DFT results

formula & system & functional & remark & band position (harmonic approximation) [cm^-1] & Morse-corrected vibrational frequency [cm^-1] & harmonic wavenumber ν̃ of the deuterated analogue (D instead of H) [cm^-1] \\
\hline
amorphous SiO2 with 4.1 OH per nm² & band of the symmetric C-H stretch of CH2 bonded to two C (mixed with the symmetric C-H stretch of CH3 bonded to C; one mode per cell) at the reacting site after the step O-H* + O-Si(nPr)Cl2* → (O)2Si(nPr)Cl* + HCl (earlier: Si(nPr)Cl3 binds at O-H and loses Cl as HCl), 1.5 nm² cell & r2SCAN+rVV10 & such values missed their lab check in r2SCAN+rVV10; one small patch, and a learned potential made the glass; the product may have lower forms & 3022 & 2894 & 2197 \\